chalcopyrite CuGaSe2 (under biaxial strain of +1.6% in the (110) plane) was studied in PBE0, where its calculated smallest direct gap equals 1.881 eV and its 50th-percentile optical transition energy equals 6.140 eV. In experiments on unstrained CuGaSe2 (chalcopyrite, I-42d), the band gap is 1.67 eV. Within PET-OMAD-S (machine-learned potential), monoclinic Sc4SbTe4 [C2/m, #12] ([001] axis strained uniaxially by -2%) is found to have a ΔE vs. the undeformed cell of 1.912 meV atom⁻¹ and a uniaxial stress σ (positive in tension) of -1.149 GPa. Within DFT (r2SCAN), orthorhombic Ca3ScNP2 [Immm, #71] is found to have a mean atomic volume of 20.7 Å3/atom. cubic TaNiAgAl [F-43m, #216] was studied in HSE12, where its mean atomic volume equals 14.8 Å3/atom.